Computed values

According to DFT-PBEsol, a neutral Ti antisite on the Ba site in tetragonal BTO (40-atom cell) (remark: doubtful: the moment doesn't fit the electron count, so bands are partly filled on this k-mesh) has a net magnetic moment of the simulation cell (spin only) of 1.108 μB and a largest on-site spin moment of 0.761 μB.
At the PBE+D3(BJ) level, a neutral N vacancy defect (site 2 of 8) in ordered Si2.5Ge0.5N4 (Pm, #6) (28-atom cell) shows a net magnetic moment of the simulation cell (spin only) of 1 μB and a largest on-site spin moment of 0.209 μB.
According to DFT-PBE, a neutral Sn vacancy (site 1 of 2) in Sn3GeO8 (Immm) (24-atom cell) has a net magnetic moment of the simulation cell (spin only) of 4 μB and a largest on-site spin moment of 0.649 μB.
According to DFT-PBEsol, N substituting for O (site 3 of 6) in Ga3AlO6 (Cm) (4.17% N) has a net magnetic moment of the simulation cell (spin only) of 1 μB and a largest on-site spin moment of 0.441 μB.
At the WC level, a neutral Ta self-interstitial in barium nickel tantalate (P-3m1, #164) (30-atom cell) (remark: doubtful: the moment doesn't fit the electron count, so bands are partly filled on this k-mesh) shows a net magnetic moment of the simulation cell (spin only) of 1.84 μB and a largest on-site spin moment of 1.355 μB.
At the DFT (LDA) level, Sb substituting for Ge (site 1 of 2) in HfTiGe2O8 (I-4m2) (1 in 4) (remark: doubtful) shows a net magnetic moment of the simulation cell (spin only) of 0.108 μB and a largest on-site spin moment of 0.019 μB.
At the rSCAN level, a neutral N vacancy defect in Ba1 C2 N2 S2 (C2/c, #15) (28-atom cell) shows a net magnetic moment of the simulation cell (spin only) of 1 μB and a largest on-site spin moment of 0.340 μB.
According to WC, Zn substituting for Al (site 3 of 5) in GaAl5P3As3 (P3m1) (1 in 20) (remark: doubtful) has a net magnetic moment of the simulation cell (spin only) of 0.319 μB and a largest on-site spin moment of 0.029 μB.
At the DFT-PBEsol level, a neutral Ga vacancy defect in ordered Al0.8Ga0.2N (R3m, #160) (40-atom cell) shows a net magnetic moment of the simulation cell (spin only) of 1 μB and a largest on-site spin moment of 0.407 μB.
At the DFT-PBE level, neutral interstitial H in calcium lead molybdenum oxide (CaPbMo2O8) (I-4, #82) (24-atom cell) shows a net magnetic moment of the simulation cell (spin only) of 1 μB and a largest on-site spin moment of 0.872 μB.
According to revPBE, a substitutional Cd impurity at the Na site in potassium sodium chloride (K2NaCl3) (P-3m1, #164) (1 in 4) (remark: doubtful: a missing or small moment may come from starting with too little spin, or none) has a net magnetic moment of the simulation cell (spin only) of 0.000 μB and a largest on-site spin moment of 0.000 μB.
At the HSE03 level, a neutral Mg antisite on the Zn site (site 2 of 2) in magnesium manganese zinc oxide (Mg3MnZn2O6) (P3m1, #156) (36-atom cell) (remark: not the ground state) shows a net magnetic moment of the simulation cell (spin only) of 15 μB and a largest on-site spin moment of 4.012 μB.